Calculated properties

Zr4C2O [#12] was studied in Meep, on r²SCAN, where its dense-line contrast of the mask equals 96.7 % and its two-pitch best-focus delta of the mask equals 6.1 nm.

BaTbSb [I4/mmm] was studied in Meep, on r²SCAN, where its dense-line contrast of the mask equals 93.5 % and its two-pitch best-focus delta of the mask equals 11.3 nm.

Within Meep, on r²SCAN, Sc3MgAg4 [P4/mmm] is found to have a dense-line contrast of the mask of 93.7 % and a two-pitch best-focus delta of the mask of 8.8 nm.

Within Meep, on r²SCAN, ZrMn6Ge6 [#191] is found to have a dense-line contrast of the mask of 92.7 % and a two-pitch best-focus delta of the mask of 7.4 nm.

Ca3Ni4Si4 [#217] was studied in Meep, on r²SCAN, where its dense-line contrast of the mask equals 95.6 % and its two-pitch best-focus delta of the mask equals 8.2 nm.

Within Meep, on r²SCAN with the gap of HSE06, Na3Pd2O4 [#63] is found to have a dense-line contrast of the mask of 99.7 % and a two-pitch best-focus delta of the mask of 7.3 nm.

Within Meep, on r²SCAN, La3Pd2Al9 [#71] is found to have a dense-line contrast of the mask of 92.2 % and a two-pitch best-focus delta of the mask of 13.3 nm.

MnAl12 [#204] was studied in Meep, on r²SCAN, where its dense-line contrast of the mask equals 92.6 % and its two-pitch best-focus delta of the mask equals 18.2 nm.

YSc2Pd3 [#123] was studied in Meep, on r²SCAN, where its dense-line contrast of the mask equals 93.0 % and its two-pitch best-focus delta of the mask equals 10.0 nm.

CaMg4Ag2 [#136] was studied in Meep, on r²SCAN, where its dense-line contrast of the mask equals 95.8 % and its two-pitch best-focus delta of the mask equals 20.8 nm.

Heusler Ni2MnIn was studied in Meep, on r²SCAN, where its dense-line contrast of the mask equals 96.3 % and its two-pitch best-focus delta of the mask equals 6.4 nm.

NaLa3Te4 [#139] was studied in Meep, on r²SCAN, where its dense-line contrast of the mask equals 94.9 % and its two-pitch best-focus delta of the mask equals 7.3 nm.

Within Meep, on r²SCAN, Lu2Ru [#140] is found to have a dense-line contrast of the mask of 95.3 % and a two-pitch best-focus delta of the mask of 9.0 nm.

Within Meep, on r²SCAN, TbAgSn [#186] is found to have a dense-line contrast of the mask of 93.3 % and a two-pitch best-focus delta of the mask of 12.9 nm.

Pr5Co2B6 [R-3m] was studied in Meep, on r²SCAN, where its dense-line contrast of the mask equals 94.1 % and its two-pitch best-focus delta of the mask equals 9.6 nm.

Ta2Nb5Mo4 [#12] was studied in Meep, on r²SCAN, where its dense-line contrast of the mask equals 90.6 % and its two-pitch best-focus delta of the mask equals 13.6 nm.